Simulation summary

Q: What does AM05 give for Sc$_{3}$ZrNi$_{2}$ (P4/mmm) (at the lattice parameters of Sc$_{3}$ZrPd$_{2}$)?
A: The electronic DOS in a window of about ±0.2 eV centered on the Fermi energy is 1.142 states/eV per atom.

Q: What does PBEsol give for BaIrSn (P4/nmm) (on the lattice of BaIrGe)?
A: The electronic DOS in a window of about ±0.2 eV centered on the Fermi energy is 0.842 states/eV per atom.